{"compound": "stack of two oppositely oriented PtS2 monolayers halfway between the AbC AcB and AbC BaC arrangements", "system": "sites lettered from the bottom, anions in capitals, in an applied vertical field D/ε0, positive upward, atoms held fixed", "method": "r²SCAN+rVV10", "remark": "not checked against measurements", "energy relative to AbC AcB stacking at -2 V/nm [meV per unit cell]": 21.20, "energy relative to AbC AcB stacking at -1 V/nm [meV per unit cell]": 21.80, "energy relative to AbC AcB stacking at -0.4 V/nm [meV per unit cell]": 22.16, "energy relative to AbC AcB stacking at 0 V/nm [meV per unit cell]": 22.39, "energy relative to AbC AcB stacking at 0.4 V/nm [meV per unit cell]": 22.61, "energy relative to AbC AcB stacking at 1 V/nm [meV per unit cell]": 22.94}